First-principles data

tetragonal NiGa$_2$S$_4$ (space group I$\bar{4}$) by MACE-MPA-0 (machine-learned potential) => volume 20 Å3/atom
tetragonal V$_2$Sn (space group I4/mmm) by PET-OMat-S (machine-learned potential) => volume 16 Å3/atom
hexagonal Ta$_2$TiB$_6$ (space group P6/mmm) by SevenNet-0 (machine-learned potential) => softest optical mode frequency at q = 0 (negative if unstable) 105.3 cm^-1
cubic La$_3$YO (space group Pm$\bar{3}$m), P = 1.5 GPa by r²SCAN => softest optical mode frequency at q = 0 (negative if unstable) 86.79 cm^-1
rhombohedral KTlO$_2$ (space group R$\bar{3}$m) by PBEsol+D4 (remark: doubtful) => static dielectric constant κ 13
cubic Pt$_3$Al (space group Pm$\bar{3}$m), -0.8% (110) biaxial strain by GGA-PBEsol (remark: without LO-TO splitting) => highest optical phonon frequency at Γ 231 cm^-1
tetragonal Si$_2$CGe (space group P$\bar{4}$m2) by HSE => calculated VBM–CBM gap 0.5 eV
tetragonal TiSi$_3$C$_4$ (space group P$\bar{4}$m2), P = 8 GPa by GFN1-xTB (tight binding) => calculated VBM–CBM gap 0.8 eV
L12 VPd$_3$ by MS1 => DOS within ~0.2 eV of E$_F$ 0.985 states/eV per atom, average v$_F$ 2.491 10⁵ m/s, DOS spin polarization near E$_F$ 61.75 %, highest spin moment of any atom 1.541 μB
B1 CsBr by DD-r²SCANH => calculated VBM–CBM gap 7.3 eV; vs lab value: CsBr (Pm-3m): band gap 7.3 eV
La2RuPd (space group Fm-3m) by r²SCAN+SOC => volume 23 Å3/atom
InB3P2Sb2 (space group C2) by GGA-PBEsol (remark: doubtful: the gap is so narrow that the bands may be crossed or inverted) => calculated VBM–CBM gap 0.0 eV